(001) orthorhombic tin dioxide surface (space group No. 62), film thickness 16.9 Å | HISS | electron affinity: 6.0 eV; vs observed: SnO2 (rutile, P42/mnm): electron affinity 4.5 eV (approximate, from conduction band minimum versus vacuum)
ScBiTe3, sheet | WC (remark: doubtful) | electron affinity: 4.6 eV